Computed values

1. NaAgIn2S4 in No. 82: GGA-PBEsol (remark: doubtful) static k value 9.0
2. NbTiMn4 in No. 216: PET-OMat-S (machine-learned potential) formation energy -0.24 eV per atom
3. AgPt2Zn2Ga2 in No. 166: PET-MAD-S 1.6 (machine-learned potential) formation energy -0.44 eV per atom
4. CsLaTe2 in No. 166: HSEsol calculated band-gap energy 2.13 eV
5. ZrTaFeAl3 in No. 160: EAM (force field) (remark: doubtful: it relaxed to a cell whose proportions differ from the given one's by over 8%) arithmetic mean of the Voigt and Reuss shear moduli 45.19 GPa, polycrystalline Young's modulus (Hill) 122.0 GPa, second-order elastic constant C11 212.6 GPa, second-order elastic constant C12 113.4 GPa, second-order elastic constant C13 99.24 GPa, second-order elastic constant C33 179.3 GPa
6. AgBaIrH6 in No. 216: PBEsol+D3(BJ)-ATM atomic volume 11.2 Å³/atom
7. Sn2S2SeTe in No. 156, uniaxially strained by -1% along [1-100]: r2SCAN+D3(BJ) atomic volume 25.8 Å³/atom
8. ZrMo2O8 in No. 15, uniaxially strained by +1% along [100]: r2SCAN meta-GGA largest Mo–ligand distance in the first coordination shell 2.061 Å, mean transverse strain ε_trans -0.509 %